First-principles data

At the DFT (r2SCAN) level, CaAu2GeS2Se2 (C2, No. 5) shows a ΔEf of -0.73 eV/atom.